Computed values

We ran rev-vdW-DF2 on ZrCp(NMe2)3 adsorbed on bare Pd(111) (coverage 0.95 per nm², intact) and found that its d_min(N_ads-Pd_surf) is 2.18 Å.